* amorphous Si3N4 with 4.3 NH2 and 4.3 NH per nm², reaction C9H22NO3Si* → C9H20O3Si + NH2* at a full inhibitor layer of (3-aminopropyl)triethoxysilane (bound by APTES → SiC9H22NO3* + H*; 1.7 per nm²), 1.16 nm² cell: transition-state theory on HSE06-D3(BJ)//r²SCAN+rVV10 (remark: r2SCAN+rVV10 missed its lab check on layers' densities and losses; its edge-sharing tetrahedra may be unusually reactive; one patch of a glass that a learned potential made; the slab has a lower form) forward Arrhenius activation energy at 250 °C 2.80 eV, log10 of the forward rate constant in s⁻¹ at 250 °C -14.5, log10 of the backward rate constant (s⁻¹) at 250 °C -10.5, Arrhenius activation energy for product desorption into the gas phase at 250 °C 1.15 eV, log10 of the desorption rate constant of the gaseous product in s⁻¹ at 250 °C 8.7
* hydroxyl-covered (-111) face of monoclinic-phase HfO2 with 2.3 singly coordinated and 2.3 bridging OH species per nm², MoCl5 adsorbed on a full inhibitor layer of (dimethylamino)trimethylsilane (bound by SiMe3(NMe2) + H* → SiC3H9* + C2H7N; 3.1 per nm²), less one molecule per cell,, surface cell area 1.31 nm²: transition-state theory on r²SCAN+rVV10 (remark: not checked against measurements; the reference layer relaxed to a lower form; with estimated vibrations) Arrhenius Ea for molecular desorption at 400 °C 1.32 eV, log10 of the pre-exponential factor for molecular desorption in s⁻¹ at 400 °C 19.1, 250 °C rate constant for desorption as the intact molecule, as log10(k/s⁻¹) 6.4, 400 °C rate constant for desorption as the intact molecule, as log10(k/s⁻¹) 9.2, 550 °C rate constant for desorption as the intact molecule, as log10(k/s⁻¹) 11.0
* w-CoO(0001) with a bridging OH density of 5.7 × 10¹⁴ cm⁻² (Co native oxide model), reaction MoCl5 → MoCl4* + Cl* at a full inhibitor layer of 3-hexyne (bound by hexyne + H* → C6H11*; 2.8 per nm²), surface cell area 1.40 nm²: r²SCAN+rVV10 (remark: not checked against measurements; from a constrained structure, not a true saddle; its electronic state is in doubt; the adsorbed precursor is ionized, so this holds only at about one per cell) activation energy Ea referenced to the adsorbed state 1.39 eV
* clean W(110) surface, MoO2Cl2 adsorbed on a full inhibitor layer of butanethiol (bound by BuSH → C4H9S* + ½ H2; 6.1 per nm²), less one molecule per cell,, surface cell area 1.48 nm²: transition-state theory on optB88-vdW//r²SCAN+rVV10 (remark: not checked against measurements; it binds more strongly between the inhibitors; the adsorbed precursor is ionized, so this holds only at about one per cell; the reference layer relaxed to a lower form; with estimated vibrations) Arrhenius Ea for molecular desorption at 400 °C 0.93 eV, 250 °C rate constant for desorption as the intact molecule, as log10(k/s⁻¹) 7.5, 400 °C rate constant for desorption as the intact molecule, as log10(k/s⁻¹) 9.5, 550 °C rate constant for desorption as the intact molecule, as log10(k/s⁻¹) 10.7
* AlN(0001), with NH2 on three in four of the top Al atoms and NH3 on the rest, carrying the product of Ru(PhEt)(Et-chd) → Ru(PhEt)* + Et-chd, H2 adsorbed, 1.00 nm² cell: r²SCAN+rVV10 (remark: includes a rearrangement of the surface; the polar slab has an unscreened field; the precursor's own reaction is doubtful) μ_cell(after adsorption) − μ_cell(before adsorption), positive for the positive end outward 0.06 e Å, ZPVE contribution to the adsorption energy 0.08 eV, harmonic ΔS of adsorption at 250 °C and 1 bar -62 J/(mol K)
* clean Ru(0001) surface, H2 adsorbed on a full inhibitor layer of N,N-dimethylaniline (bound by PhNMe2 → C8H10N* + ½ H2; 1.9 per nm²), surface cell area 1.57 nm²: r²SCAN+rVV10 (remark: this method missed its lab check on layers' densities and losses) molecular ΔE_ads (negative for binding) -0.14 eV
* bare TiN(100) surface, bis(N,N'-diisopropylacetamidinato)manganese adsorbed on a full inhibitor layer of aniline (bound by aniline → C6H6N* + ½ H2; 4.5 per nm²), surface cell area 1.78 nm²: rev-vdW-DF2//r²SCAN+rVV10 (remark: not checked against measurements) molecular ΔE_ads (negative for binding) -0.62 eV
* non-crystalline Al2O3 with 7.2 surface OH groups per square nanometer, reaction O-H* + MoO2Cl2 → O-MoO2Cl* + HCl at a full inhibitor layer of (dimethylamino)dimethyl(3,3,3-trifluoropropyl)silane (bound by SiMe2(C2H4CF3)(NMe2) + H* → SiC5H10F3* + C2H7N; 1.8 per nm²), 1.11 nm² supercell, gas pressure 10 Pa: transition-state theory on HSE06-D3(BJ)//r²SCAN+rVV10 (remark: not checked against measurements; from a constrained structure, not a true saddle; one patch of a glass that a learned potential made; the separated products may be too high; the slab has a lower form; with estimated vibrations) log10 of the net turnover frequency in s⁻¹ at 250 °C, neglecting competing reactions -5.4, log10 of the net turnover frequency in s⁻¹ at 400 °C, neglecting competing reactions -4.6, log10 of the net turnover frequency in s⁻¹ at 550 °C, neglecting competing reactions -4.1
* amorphous SiO2 surface with 4.1 F atoms per nm², bis(cyclopentadienyl)ruthenium adsorbed, 1.45 nm² supercell, gas pressure 10 Pa: transition-state theory on r²SCAN+rVV10 (remark: not checked against measurements; one patch of a glass that a learned potential made; the slab has a lower form) log10 θeq of the intact molecule at 250 °C, neglecting reactions -7.1
* clean Cu(100) surface, tricarbonyl(trimethylenemethane)ruthenium adsorbed on a full inhibitor layer of (dimethylamino)trimethylsilane (bound by SiMe3(NMe2) → SiC5H14N* + ½ H2; 2.0 per nm²), less one molecule per cell,, surface cell area 1.01 nm²: transition-state theory on r²SCAN+rVV10 (remark: not checked against measurements; with estimated vibrations) Arrhenius Ea for molecular desorption at 250 °C 1.54 eV, log10 of the pre-exponential factor for molecular desorption in s⁻¹ at 250 °C 17.9, 150 °C rate constant for desorption as the intact molecule, as log10(k/s⁻¹) -0.5, 250 °C rate constant for desorption as the intact molecule, as log10(k/s⁻¹) 3.0, 350 °C rate constant for desorption as the intact molecule, as log10(k/s⁻¹) 5.4
* clean Mo(110) surface, reaction C5H13O2Si* + H2 → C5H14O2Si + H* at a full inhibitor layer of trimethoxy(propyl)silane (bound by Si(nPr)(OMe)3 → SiC5H13O2* + CH2O* + ½ H2; 2.0 per nm²), 1.54 nm² supercell, gas pressure 10 Pa: transition-state theory on optB88-vdW//r²SCAN+rVV10 (remark: r2SCAN+rVV10 missed its lab check on layers' densities and losses; a lower path may exist; an unconfirmed saddle; the saddle may be that of another motion; with estimated vibrations) Arrhenius activation energy referenced to the adsorbed state at 250 °C 1.07 eV, log10[k(250 °C)/s⁻¹] for the adsorbed precursor state reacting 0.0, log10 of the backward rate constant (s⁻¹) at 250 °C 1.8, base-10 logarithm of the reactive sticking coefficient, 250 °C -11.5
* hydroxylated monoclinic ZrO2(-111), with 4.5 bridging OH per nm², carrying the product of Ru(dmbd)(CO)3 → Ru(dmbd)(CO)2* + CO, reaction Ru(dmbd)(CO)2* + H2 → Ru(dmbd)(CO)2(H2) (which leaves the surface), 1.33 nm² cell, gas at 10 Pa: transition-state theory on optB88-vdW//r²SCAN+rVV10 (remark: not checked against measurements) Arrhenius activation energy referenced to the adsorbed state at 250 °C 0.71 eV, log10[k(250 °C)/s⁻¹] for the adsorbed precursor state reacting 6.9, log10 of the backward rate constant (s⁻¹) at 250 °C 10.4, Arrhenius activation energy for product desorption into the gas phase at 250 °C 0.60 eV, log10 of the desorption rate constant of the gaseous product in s⁻¹ at 250 °C 11.9, base-10 logarithm of the reactive sticking coefficient, 250 °C -6.2